Simulation summary

With PBEsol, we obtain for the point defect Hᵢ in Ge (germanium) (charge state +1) (remark: the host's gap nearly or wholly closes in this functional; rough, as an atom is too loosely held to be harmonic) a H–Ge bond-stretching force constant (2 nearest Ge neighbours) of 5.7 eV/Å² and a H–Ge bond-stretching force constant k (3rd–8th closest Ge atoms) of 0.3 eV/Å².